Simulation summary

| Formula | Space group | System | Method | Result |
|---|---|---|---|---|
| PdAg4Cd2In2 | Fmmm | - | r2SCAN | E_f -0.13 eV per atom |
| tetragonal Li3CuS2 | #115 | temperature: 300, doping: 19 | r2SCAN's bands with HSE06's correction to the gap (without spin-orbit coupling) | theoretical Eg of the input bands (negative values indicate overlap) 3.37 eV |